Computed values

At the HISS level, one H atom captured in an O vacancy in a-InSiZnO_x (In:Si:Zn = 3:1:2) (at E_F = E_CBM, against ½O2 and ½H2) (remark: a learned potential made the glass; not checked against measurements) shows a root-mean-square deviation of the formation energy from its site average, charge +1 of 0.37 eV.
At the harmonic transition-state theory on optB88-vdW//rev-vdW-DF2 level, the reaction Ru(C6H6)* → Ru(cyclo[CCHCHCHCHCH])* + H* on Al/Ru-terminated RuAl(110) (remark: the same calculation in rev-vdW-DF2 missed its lab check on barriers) shows a log10 k_fwd (s⁻¹) at 200 °C of 3.7, a log10 k_fwd (s⁻¹) at 300 °C of 5.2 and a log10 k_fwd (s⁻¹) at 400 °C of 6.3.
At the r2SCAN ΔSCF on r2SCAN+rVV10 geometries level, a C atom (in a molecule with no bond to the surface; bonded to 2 H and 2 C; one of 2 alike) of intact adsorbed BuOH on hydroxylated α-Al2O3(0001) slab carrying 15.3 bridging OH groups per square nanometer of surface (adsorbed at an areal density of 0.73/nm²) shows an E_B(C 1s) (adsorbate-free surface E_vac = 0, calibrated to one experimental line) of 289.55 eV.
According to r2SCAN on HSE06 geometries, Zr on Al's site next to a vacancy of Al in wurtzite AlN [P63mc] (charge 0, spin 1, about Cs symmetry, nucleus: Al with 4 N at 1.87 to 1.89 Å, 1.87 Å from the atom with the most spin, mean of 2 alike, the lower in isotropic coupling's size of 2 such) (remark: the sign means little, as η is near 1) has a quadrupole coupling constant C_Q(²⁷Al) of -3.01 MHz.